Cl-passivated Si(100)-2×1 with each dimer atom bonded to one Cl, reaction Ge2H6 → GeH2(GeH3)* + H* (opening one of the surface's Si-Si bonds), surface cell area 1.18 nm², p = 10 Pa | transition-state theory on optB88-vdW//r²SCAN+rVV10 (remark: r2SCAN+rVV10 missed its lab check on sticking probabilities; a lower path may exist; the product can fall back, so it assumes a further step that takes 1 s; with estimated vibrations) | log10 of the net turnover frequency in s⁻¹ at 150 °C, neglecting competing reactions -21.4 | log10 of the net turnover frequency in s⁻¹ at 250 °C, neglecting competing reactions -17.5 | log10 of the net turnover frequency in s⁻¹ at 350 °C, neglecting competing reactions -16.5 | log10 of the net turnover frequency in s⁻¹ at 450 °C, neglecting competing reactions -16.1
gas-phase reaction Al(CH3)3 + Si(NH2)4 → Al(CH3)2(NH2) + Si(CH3)(NH2)3, second reactant: a molecular model of an amino group; surface modeled: silicon nitride | transition-state theory with Eckart tunneling on ωB97M-V//ωB97X-D3(BJ) (remark: not checked against measurements) | log10 rate constant (cm3 molecule-1 s-1, 100 °C, high-P limit) -20.7 | log10 rate constant (cm3 molecule-1 s-1, 200 °C, high-P limit) -19.6 | log10 rate constant (cm3 molecule-1 s-1, 300 °C, high-P limit) -18.9 | log10 rate constant (cm3 molecule-1 s-1, 400 °C, high-P limit) -18.4
Hf at the coincidence interface of Cu(111) with Ru(0001), one solute atom per 0.72 nm², matched at 13:12 surface cells, rotated by 16.1°, Ru strained by -2.7% and -2.7% | r²SCAN (remark: not checked against measurements; an idealized interface, with no sites tried inside the Ru; the conductor would break within itself first) | solute free-surface segregation energy, Cu fracture surface vs bulk Cu substitutional site (negative if favourable) -0.25 eV
polar orthorhombic Hf0.5Zr0.5O2 with C substituting for 3.12% of the cations, stress-free, Zr16Hf15CO64 SQS supercell, one configuration | GGA-PBEsol (remark: not checked against measurements) | ε_∞ (mean) 5.24
bixbyite indium oxide, N(O)-Si(In), charge +1, spin 1/2, on the In site with 6 O at a mean 2.19 Å, about C1 symmetry, nucleus: In with 5 O at 2.13 to 2.40 Å and 1 N at 2.14 Å, 2.14 Å from the atom with the most spin | r²SCAN on HSE06 geometries (remark: this charge is never the stable one) | ¹¹⁵In nuclear quadrupole coupling constant -161 MHz | Voronoi spin population of the atom -0.005 electrons
gas-phase reaction Hf(CH3)2Cp2 + SiF(OH)(OSiH3)2 → Hf(OSiF(OSiH3)2)(CH3)2Cp + CpH, second reactant: a molecular model of a silanol beside a fluoride; surface modeled: silica | PW6B95-D3(BJ)//ωB97X-D3(BJ) (remark: not checked against measurements; part of the path wasn't followed, so the barrier may be higher) | activation enthalpy at 298 K relative to the separated reactants on the singlet surface 58.8 kJ/mol
Cl adatom on clean MgO(100), coverage of 0.71 × 10¹⁴ cm⁻² | rev-vdW-DF2//r²SCAN+rVV10 (remark: not checked against measurements) | adsorption energy E_ads (negative = exothermic) -1.47 eV | ΔE_ads relative to ½ Cl2(g) -0.05 eV
interstitial H in amorphous In-Ga-Zn oxide (In:Ga:Zn = 3:1:1), 168-atom sample no. 7 | HSE06 + transition-state theory with r²SCAN prefactors (remark: a learned potential made the glass; the activation energy is too high, to judge by measurements) | log10(D [cm²/s]) (q = +1, T = 100 °C) -17.7 | log10(D [cm²/s]) (q = +1, T = 200 °C) -14.3 | log10(D [cm²/s]) (q = +1, T = 300 °C) -12.0 | log10(D [cm²/s]) (q = +1, T = 400 °C) -10.4
amorphous indium gallium oxide with an atomic In:Ga ratio of 1:2, Ga atom (bonded to 4 O; to 5 O without the defect; 2.21 Å from the defect) at an O vacancy holding one H (charge +1; as H on metal; the missing O was bonded to 2 In and 2 Ga; nearest metals Ga at 1.8 Å, Ga at 2.2 Å, In at 2.3 Å, In at 2.7 Å and Ga at 3.5 Å) | LAK on r²SCAN geometries (remark: such values missed their lab check; a learned potential made the glass; includes a lasting rearrangement of the glass; the sign means little, as η is near 1) | nuclear quadrupole coupling constant C_Q of ⁷¹Ga 13.9 MHz
the gas-phase dissociative electron attachment e⁻ + 2-C5F8 → CF3CCCF2CF2 + F⁻, parent molecule: octafluoro-2-pentyne | ωB97M-V//ωB97X-D3(BJ) (remark: not checked against measurements) | E_th (thermochemical, 0 K) 2.01 eV
aqueous equilibrium [Al(SO4)(H2O)5]⁺ + SO4²⁻ ⇌ [Al(SO4)2(H2O)4]⁻ + H2O, ligand, in any protonation state: sulfate | ωB97M-V/SMD//B3LYP-D4 with 12 explicit outer waters (remark: this method missed its lab check; the method's mean absolute error on like measurements is 1.8 log units) | base-10 logarithm of the binding constant K at 25 °C 1.7 | standard reaction Gibbs energy at 25 °C -9.9 kJ/mol
AlCl2* → AlCl* + Cl* on Mo(111) | harmonic transition-state theory on r²SCAN+rVV10//rev-vdW-DF2 (remark: the same calculation in rev-vdW-DF2 missed its lab check on barriers) | lg(k_fwd/s⁻¹) at 200 °C 10.6 | lg(k_fwd/s⁻¹) at 300 °C 10.9 | lg(k_fwd/s⁻¹) at 400 °C 11.2 | base-10 logarithm of the per-site reverse rate constant in s⁻¹ at 300 °C and unit coverages 7.5
hydroxylated α-cristobalite SiO2(101) with 4.9 single silanols per nm², reaction O-TaCl4* + BH3 → O-TaHCl3* + BH2Cl (ligand swap with a co-reactant; following O-H* + TaCl5 → O-TaCl4* + HCl; the grafted Ta is bonded to one O and one OH of the surface), lateral cell area of 1.63 nm² | transition-state theory on rev-vdW-DF2//r²SCAN+rVV10 (remark: not checked against measurements; the products lie above the transition state; the saddle may be that of another motion) | log10 r (r in s⁻¹ per free site), from the gas phase at 1 Torr and 100 °C -0.2 | log10 r (r in s⁻¹ per free site), from the gas phase at 1 Torr and 200 °C 0.8 | log10 r (r in s⁻¹ per free site), from the gas phase at 1 Torr and 300 °C 1.4 | log10 r (r in s⁻¹ per free site), from the gas phase at 1 Torr and 400 °C 1.9 | log k (base 10, s⁻¹) referenced to the adsorbed state, T = 100 °C 0.7 | log k (base 10, s⁻¹) referenced to the adsorbed state, T = 200 °C 3.8
InGaZnO4 (IGZO) [No. 10], Cr(Ga), Ga and Zn ordered in rows, charge +1, spin 1, about Cs symmetry, nucleus: O with 1 Cr at 1.90 Å and 3 In at 2.23 to 2.27 Å, 1.9 Å from the atom with the most spin | r²SCAN on HSE06 geometries (remark: in a test radical the isotropic part was over 25% off the all-electron value) | ¹⁷O isotropic hyperfine coupling constant -0.35 MHz | electron–nuclear dipolar coupling constant T for ¹⁷O (A∥ = A_iso + 2T) 1.51 MHz
the gas-phase reaction GaMe2 → GaMe + Me | r²SCAN-D4//PBE0-D3(BJ) (remark: not checked against measurements) | BDE_298 141.4 kJ/mol
hydrogenated a-Si containing 10 atomic percent hydrogen (represented by H12Si108), reaction Si-H + H2O → Si-OH + H2 of one molecule with one Si-H bond, mean value for 3 representative bonds | r²SCAN+rVV10 (remark: barely checked against measurements; a learned potential made the glass; probably about 0.2 eV too low, to judge by coupled cluster on molecules) | activation energy E_a from the lowest-energy pre-reaction state at the bond 1.16 eV
gas-phase reaction W(CH3)6 → W(CH2)(CH3)4 + CH4 | transition-state theory on CCSD(T)//PBE0-D3(BJ) with Lindemann falloff (remark: the same calculation in ωB97M-V missed its lab check on main-group rates) | log10 of the rate constant in s⁻¹ at 300 °C in 100 Pa of N2 1.4
monoclinic HfO2(001) between TiN(111) electrodes, Ti atom (bonded to 6 N at 2.09 to 2.19 Å; 2.3 Å into the electrode from the electrode's outer plane) in a stack | LAK ΔSCF on r²SCAN geometries (remark: atoms' shifts narrowly missed their lab check; one small model of the interface) | Fermi-level-referenced Ti 2p3/2 binding energy (calibrated with one measured line) 455.08 eV | E_B(Ti 2p) − mean E_B(Ti 2p, electrode interior) 0.00 eV
3C-silicon carbide, Co(C) | DD-RSH-CAM (remark: a lower state may be missing; this method missed its lab check on levels) | ZPL (h⁺ capture at q = +1) 1.54 eV | relaxation energy for hole capture in charge state +1 0.47 eV | average phonon energy for hole capture in charge state +1 73 meV | lower bound on the Huang–Rhys factor S for hole capture in charge state +1 6.5 | classical activation energy for non-radiative capture of a hole by the defect with charge +1 0.60 eV | peak photon energy emitted if hole capture by the +1 charge state is radiative 1.07 eV
amorphous indium zinc oxide with an atomic In:Zn ratio of 1:1, Zn atom (bonded to 4 O; 3.89 Å from the defect) at interstitial H (charge -1; as a hydroxyl; nearest metals In at 2.6 Å, In at 2.7 Å, In at 2.7 Å, Zn at 2.9 Å and Zn at 3.1 Å) | r²SCAN (remark: such values missed their lab check; a learned potential made the glass; metals trap two of the electrons, and in HSE06 such forms are almost never as stable as charge +1; includes a lasting rearrangement of the glass) | C_Q(⁶⁷Zn) 37.5 MHz | quadrupolar asymmetry 0.26
germanium-I, N(Ge)-S(Ge), experimental lattice constants, q = +1, C_3v point group | RPBE | average N–Ge bond length (3 bonds of the defect N, 64-site supercell, single k-point) 1.956 Å | average S–Ge bond length (3 bonds of the defect S, 64-site supercell, single k-point) 2.407 Å
CNH adspecies on the Si-terminated (011) surface of PtSi (cell axes b < a < c) | r²SCAN+rVV10//rev-vdW-DF2 (remark: the same calculation in rev-vdW-DF2 missed its lab check) | formation energy w.r.t. CH4(g) + NH3(g) + H2(g) 2.91 eV
HfO2 [Pca21], interstitial Si | r²SCAN with HSE06 band edges (remark: a lower state may be missing) | ZPL (h⁺ capture at q = 0) 4.41 eV | relaxation energy for hole capture in charge state 0 1.70 eV | free-to-bound emission linewidth at room temperature (hole capture in charge state 0) 0.78 eV
gas-phase reaction ScCl2 → ScCl + Cl | a collision-limit estimate on PBE0-D3(BJ) (remark: not checked against measurements; a ground state's spin is unsure) | upper-limit estimate of log10(k_∞ / s⁻¹) at T = 200 °C -39.6 | upper-limit estimate of log10(k_∞ / s⁻¹) at T = 300 °C -30.1 | upper-limit estimate of log10(k_∞ / s⁻¹) at T = 400 °C -23.3